First-principles data

RPBE//rev-vdW-DF2 run on AlH(CH3)2F* → AlH(CH3)F* + CH3* on Al-terminated Al3Ta(110) finished: activation barrier from the adsorbed reactant = 1.19 eV
transition-state theory on ωB97M-V//r2SCAN+rVV10 run on a-Si3N4 with 4.3 NH2/nm² and 4.3 NH/nm², Mo(CO)6 adsorbed on a full inhibitor layer of butyltrihydroxysilane (bound by Si(nBu)(OH)3 + NH2* → SiC4H11O3* + NH3; 3.4 per nm²), surface cell area 1.16 nm², p = 10 Pa (remark: not checked against measurements; one patch of a glass that a learned potential made; the slab has a lower form; with estimated vibrations) finished: log10 of the equilibrium fractional coverage by the intact molecule, ignoring reactions (250 °C) = -8.0
r2SCAN+rVV10//rev-vdW-DF2 run on the reaction hfac* → CHC(CF3)O* + CF3CO* on Rh(211), hfac: hexafluoroacetylacetonate (remark: the same calculation in rev-vdW-DF2 missed its lab check; the slab's lower magnetic state isn't used) finished: activation barrier from the adsorbed reactant = 0.94 eV
r2SCAN+rVV10 run on clean Si(001)-2×1, reaction C2H2(g) → C2H2* (addition to dangling bonds; one C atom bonds to each site) at neighbouring atoms of two dimers in one row (bare Ge and bare Ge), 2.36 nm² cell (remark: not checked against measurements) finished: adsorption energy before reaction (negative if bound) = -0.57 eV
PBE0-D3(BJ)/SMD//B3LYP-D4 with no outer waters run on aqueous conversion of [Cu(C2HO4)(H2O)5]⁺ (octahedral, doublet, ligand bound by 1 carboxyl O, protonated at carboxyl O) to [Cu(C2HO4)(H2O)4]⁺ (square pyramidal, doublet, ligand bound by 1 carboxyl O, protonated at carboxyl O), balanced by liquid water; ligand, in any protonation state: oxalate (remark: not checked against measurements) finished: standard Gibbs energy change at 25 °C = -1.0 kJ/mol
r2SCAN+rVV10//rev-vdW-DF2 run on bond-breaking step H2O* → OH* + H* on oxygen-precovered ruthenium (10-15), 13.3 O nm⁻², surface cell area 1.35 nm² (remark: the same calculation in rev-vdW-DF2 missed its lab check on clean surfaces' barriers; the layer rearranges into a higher form than its reference, and a lower one may exist; the barrier may be too high, as the path starts above the reactants' lowest state; the search may have missed a lower arrangement of the layer) finished: activation barrier from the adsorbed reactant = 2.29 eV, reverse activation barrier from the separately adsorbed products = 1.12 eV
DFT (r2SCAN) run on low quartz (SiO2), Cr dopant on a Si site (Cr_Si), total magnetic moment 3 μB for q = -1 and 4 μB for q = -2, metastable configuration at q = -2 (remark: one charge would lose its carrier to a band; from an extrapolated curve; such values missed their lab check) finished: relaxation energy (charge -2, from the geometry of charge -1) = 1.36 eV, Huang Rhys factor (charge -2, from the geometry of charge -1) = 40
harmonic transition-state theory on r2SCAN+rVV10//rev-vdW-DF2 run on surface step cyclo[CH(SiI)CHCHCHCH]* → cyclo[CH(Si)CHCHCHCH]* + I* on the Si-terminated C54-TiSi2(111) surface (remark: the same calculation in rev-vdW-DF2 missed its lab check on barriers; no saddle, as the path falls straight to the products) finished: log10 of the forward rate constant in s⁻¹ (200 °C) = 8.0, log10 of the forward rate constant in s⁻¹ (300 °C) = 8.5, log10 of the forward rate constant in s⁻¹ (400 °C) = 8.7, log10 of the backward rate constant in s⁻¹ (300 °C, per site at unit coverages) = 8.6
r2SCAN+rVV10 run on adsorbate-free Mo(110), surface Mo atom (bonded to H and 10 Mo, and to C and Al of the adsorbate; 0.1 Å above the adsorbate-free surface's top heavy atom) beside the adsorbed product of the step AlMe2* → AlMe* + Me* (earlier: AlMe3 monomer dissociates at its bond to Me), surface coverage 0.89 nm⁻² (remark: the product may have lower forms) finished: bond length Mo-H = 2.12 Å, shortest bond length Mo-Mo = 2.70 Å, longest bond length Mo-Mo = 3.25 Å, bond length Mo-C (to the adsorbate) = 2.43 Å, bond length Mo-Al (to the adsorbate) = 2.69 Å
r2SCAN on r2SCAN+rVV10 geometries run on free-standing (-101) slab of monoclinic (P21/c) HfO2 with 8 cation layers, with 3 adsorbed H2O per face in a 35 Å² surface unit cell (remark: not checked against measurements) finished: energy relative to the bulk monoclinic (P21/c) phase and free H2O at 0 K = -82.4 meV per cation
optB86b-vdW on r2SCAN geometries run on Al2Cu in I4/mcm, Sn dopant on a Cu site (Sn_Cu) (remark: not checked against measurements) finished: solution energy (against bulk Sn and bulk Cu) = 1.89 eV
r2SCAN+rVV10 run on clean RuAl(110) slab, surface Ru atom (bonded to 6 Al and 4 Ru, and to 3 C and Ru of the adsorbate; 0.4 Å above the adsorbate-free surface's top heavy atom) beside reacted (benzene)(1,3-cyclohexadiene)ruthenium (split into C12H13Ru (on Al and Ru) and H (on Ru)), surface coverage 1.00 nm⁻² (remark: other products may be lower) finished: shortest bond length Ru-Al = 2.58 Å, longest bond length Ru-Al = 2.84 Å, shortest bond length Ru-Ru = 2.95 Å, longest bond length Ru-Ru = 3.24 Å, shortest bond length Ru-C (to the adsorbate) = 2.14 Å, longest bond length Ru-C (to the adsorbate) = 2.43 Å
ωB97M-V/SMD//B3LYP-D4 run on the aqueous reaction H3PO4 + Ga(OH)2(AsH2)(H2O) → P(O)(OH)2(OGa(OH)2(H2O)) + AsH3, undissociated molecules at 1 mol/L in pure water, no explicit solvent (remark: checked against only a few measurements) finished: Gibbs energy of reaction at 25 °C = -39.3 kJ/mol, electronic energy of reaction = -46.7 kJ/mol
DFT (r2SCAN) run on AlAs in F-43m, germanium replacing aluminum at the intrinsic stacking fault on the (111) plane, charge state +1 (remark: not checked against measurements) finished: segregation energy (on the site nearest the fault plane, negative if bound, from the side of the polar fault on which the guest's energy is lower) = 0.039 eV, segregation energy (on the lowest site near the fault, negative if bound, from the side of the polar fault on which the guest's energy is lower) = 0.014 eV
DFT (r2SCAN) run on F segregant at the Ta-terminated Cu(111)/WC-type TaN(0001) coincidence interface, A = 0.66 nm² per solute, coincidence lattice of 4:3 surface meshes, azimuthal rotation 30°, TaN strained by -0.6% and -0.6% (remark: this method missed its lab check; an idealized interface, with no sites tried inside the TaN; the two sides sheared, so it depends on the coverage; the host has moments that may be an artifact; the conductor would break within itself first) finished: Rice-Wang change in the work of separation per solute atom (negative if embrittling) (solute on the Cu fracture surface) = -1.66 eV, change in the work of separation per area (solute on the Cu fracture surface) = -0.40 J/m²
PBEsol on r2SCAN+rVV10 geometries run on slab model of the tetragonal Hf0.5Zr0.5O2 (101) surface (P42/nmc, free-standing, 5 cation layers), Miller indices referred to a 3.6 × 3.6 × 5.2 Å cell, alternating Hf and Zr planes, 2×1 supercell, clean surfaces (remark: not checked against measurements) finished: surface energy (mean of both faces) = 1.22 J/m², energy relative to the bulk monoclinic (P21/c) phase = 448.8 meV per cation, energy of the crystal that it was cut from relative to the bulk monoclinic (P21/c) phase = 106.6 meV per cation, magnitude of the difference between its faces' vacuum levels = 0.02 eV
r2SCAN+rVV10 run on SiH3(NMe2) adsorbed on chlorinated rutile TiO2(110), with 2.6 terminal Cl and 2.6 bridging Cl per nm², coverage 0.87 × 10¹⁴ cm⁻², molecular state (remark: not checked against measurements; depends on the slab's thickness; at best metastable, as a reacted form is lower in r2SCAN+rVV10) finished: adsorption energy (negative if bound) = -0.95 eV
r2SCAN+rVV10 run on an adatom of K on free-standing monolayer 1T-PtS2 finished: most stable charge with Fermi level in mid gap = 1 e
CCSD(T)//ωB97X-D3(BJ) run on exchange reaction VOCl3(g) + AlH3(g) → VH(O)Cl2(g) + AlH2Cl(g) (remark: not checked against measurements; the saddle lies below the separated products; its basis overbinds saddles with such heavy atoms, so the barrier is probably too low) finished: activation enthalpy at 298 K (from separated reactants, singlet path) = -45.9 kJ/mol
rev-vdW-DF2 run on freestanding 1T-SnS2 monolayer with one S vacancy (remark: such values missed their lab check) finished: transition level above valence band (+2/+1) = 0.34 eV, transition level below conduction band (+2/+1) = 1.15 eV, transition level relative to the vacuum level (+2/+1) = -6.61 eV, transition level above valence band (+1/0) = 0.66 eV, transition level below conduction band (+1/0) = 0.82 eV, transition level relative to the vacuum level (+1/0) = -6.28 eV
PBE0-D3(BJ)//ωB97X-D3(BJ) run on dissociative electron attachment to gas-phase SnCl(NH2)3 forming NH2⁻ and SnCl(NH2)2 (remark: not checked against measurements) finished: thermochemical threshold energy at 0 K = 2.40 eV
transition-state theory with Eckart tunneling on r2SCAN-D4//ωB97X-D3(BJ) run on gas-phase abstraction MoO2(acac)2 + H → MoO2(CH3C(O)CHC(CH2)O)(acac) + H2, acac: acetylacetonate (remark: not checked against measurements) finished: log10 of the rate constant in cm³ molecule⁻¹ s⁻¹ (100 °C, high-pressure limit) = -11.0, log10 of the rate constant in cm³ molecule⁻¹ s⁻¹ (200 °C, high-pressure limit) = -10.9, log10 of the rate constant in cm³ molecule⁻¹ s⁻¹ (300 °C, high-pressure limit) = -10.9, log10 of the rate constant in cm³ molecule⁻¹ s⁻¹ (400 °C, high-pressure limit) = -10.8
LAK on r2SCAN geometries run on low-density amorphous InGaZnO4 (4.75 g/cm³), Ga atom (bonded to 4 O; 2.64 Å from the defect) at interstitial H (charge +1; as a hydroxyl; nearest metals Zn at 2.4 Å, Ga at 2.5 Å, Ga at 2.6 Å, In at 2.8 Å and In at 3.0 Å) (remark: such values missed their lab check; a learned potential made the glass; includes a lasting rearrangement of the glass) finished: quadrupole coupling C_Q of ⁷¹Ga = -16.7 MHz
LAK on r2SCAN geometries run on am-Ga2O3, O atom (bonded to 3 Ga at 1.86 to 1.97 Å), melt-quench model no. 3, without defects (remark: such values missed their lab check; a learned potential made the glass) finished: quadrupole coupling C_Q of ¹⁷O = 5.58 MHz
optB88-vdW//rev-vdW-DF2 run on the reaction Me-amd* + H2O2* → HMe-amd* + OOH* on Ir(111), HMe-amd: N,N'-dimethylacetamidine, Me-amd: N,N'-dimethylacetamidinate (remark: the same calculation in rev-vdW-DF2 missed its lab check; the top lies below the separated reactants or products) finished: activation barrier from the separately adsorbed reactants = 0.04 eV
PBEsol on r2SCAN geometries run on additional boron atom in the amorphous Ta50Si20N30 matrix, largest interstitial voids as initial sites, relaxed, arithmetic mean over sites (remark: the same calculation in r2SCAN missed its lab check; a learned potential made the glass; the glass settled further at some sites; some hops don't start from their lowest state; single hops understate the barrier to diffusion) finished: barrier of the easiest single hop = 0.95 eV, solution energy at the easiest hop's saddle (against bulk B) = 1.25 eV
ωB97M-V/C-PCM//B3LYP-D4 run on reaction Si(OH)3-SiH3 + HF2⁻ (Si-Si cleavage, aqueous, Si cluster model), 3 added explicit waters, c(etchant) = 1 mol/L, associative path instead of the lowest path located (remark: this method missed its lab check) finished: Gibbs energy barrier at 25 °C (largest rise from the reactants or any minimum reached first) = 53.1 kJ/mol
r2SCAN-D4//ωB97X-D3(BJ) run on gas-phase EI fragmentation pathway MoCl(CO) + e⁻ → Mo(CO) + Cl⁺ + 2e⁻ (remark: not checked against measurements) finished: thermochemical threshold energy at 0 K = 17.83 eV
r2SCAN on r2SCAN+rVV10 geometries run on phosphosilicate glass with one P to eight Si (modelled as Si32P4O74), reaction Si-O + NH3 → Si-NH2 + H-O of one molecule with one Si-O bond, at one 1.6 Å bond picked as typical, with the attacked Si bonded to 4 O, and the leaving O to 2 Si at an angle of 161° to the bond (remark: not checked against measurements; the glass is a bond-switching model) finished: energy of the molecule beside the bond before it reacts (relative to the free gas and the empty glass) = -0.21 eV
RPBE on rescaled rev-vdW-DF2 geometries run on N in place of one Pt atom 1.0 Å below the Si-terminated PtSi(011) surface, axes b < a < c, N relaxes off the site (remark: the same calculation in rev-vdW-DF2 missed its lab check on pure metals) finished: substitution energy (N taken from gaseous NH3 minus 3/2 H2, Pt returned to solid Pt) = 2.41 eV, segregation energy (from the like site 4.0 Å deep, negative if this site is favored) = -0.12 eV
PBE0-D3(BJ)//ωB97X-D3(BJ) run on gas-phase dissociative ionization e⁻ + GaH2(OtBu) → GaH2⁺ + OtBu + 2 e⁻ (remark: not checked against measurements) finished: thermochemical threshold energy at 0 K = 10.92 eV
DFT (r2SCAN) run on Si-I, interstitial Ag (Ag_i) diffusion, path: the lowest for long-range travel, charge +1 (remark: this method missed its lab check) finished: migration barrier at a hydrostatic volume change of -1.5% = 0.386 eV, migration barrier at a hydrostatic volume change of +1.5% = 0.319 eV, migration barrier at -2% biaxial strain in the (001) plane in the most favourable orientation = 0.413 eV, migration barrier at +2% biaxial strain in the (001) plane in the most favourable orientation = 0.300 eV, migration barrier at -1% strain under uniaxial stress along [110] in the most favourable orientation = 0.347 eV, migration barrier at +1% strain under uniaxial stress along [110] in the most favourable orientation = 0.323 eV